DFT results

According to HSE06, the Hf(Si)–Liᵢ center in α-quartz SiO₂ in P3₂21, no. 154 (charge 0, spin 1/2, about C2 symmetry) (remark: this charge is never the stable one) has a total spin population on the Hf atoms of 0.61 electrons, a total spin population on the Li atoms of 0.01 electrons, a total spin population on the O atoms of 0.36 electrons and a total spin population on the Si atoms of 0.02 electrons. At the PBEsol on HSE06 geometries level, the Hf(Zr)–La(Zr) center in monoclinic ZrO₂ in P2₁/c, no. 14 (charge 0, spin 1/2, about C1 symmetry) (remark: a lower, rearranged state exists) shows a total spin population on the Hf atoms of -0.01 electrons, a total spin population on the La atoms of 0.03 electrons, a total spin population on the O atoms of 0.99 electrons and a total spin population on the Zr atoms of -0.01 electrons. At the r²SCAN on HSE06 geometries level, Ir(Hf) in monoclinic HfO₂ (charge 0, spin 1/2, about C1 symmetry) shows a total spin population on the Hf atoms of 0.02 electrons, a total spin population on the Ir atoms of 0.71 electrons and a total spin population on the O atoms of 0.27 electrons. According to PBEsol on HSE06 geometries, Ni(Hf) in hafnon (HfSiO₄) (charge -1, spin 3/2, about Cs symmetry) has a total spin population on the Hf atoms of 0.01 electrons, a total spin population on the Ni atoms of 1.95 electrons, a total spin population on the O atoms of 1.01 electrons and a total spin population on the Si atoms of 0.03 electrons. According to HSE06, the Hf(Si)–V(N) center in β-Si₃N₄ in P6₃/m, no. 176 (charge -2, spin 1/2, on the N site with 3 Si at a mean 1.74 Å, about Cs symmetry) has a total spin population on the Hf atoms of 0.46 electrons, a total spin population on the N atoms of 0.24 electrons and a total spin population on the Si atoms of 0.30 electrons. At the DD-PBE0 on HSE06 geometries level, the Mg(Hf)–Ta(Hf) center in ZrHfO₄ in Pc, no. 7 (polar orthorhombic phase, Hf and Zr in alternate (001) planes, charge 0, spin 1/2, about C1 symmetry) shows a total spin population on the Hf atoms of -0.01 electrons, a total spin population on the Mg atoms of 0.00 electrons, a total spin population on the O atoms of 1.03 electrons, a total spin population on the Ta atoms of 0.00 electrons and a total spin population on the Zr atoms of -0.02 electrons.